Simulation summary

r2SCAN run on AgScS2 in #8 finished: net moment = 0.00 μB per atom